DFT results

We ran r²SCAN+rVV10 on NaSbI4 in No. 13 and found that its shear modulus is 7 GPa and its E-modulus is 18 GPa.
When Sc3P in No. 63 (NSP calculation) is calculated with r2SCAN, the shear modulus is 52.6 GPa and the E-modulus is 129 GPa.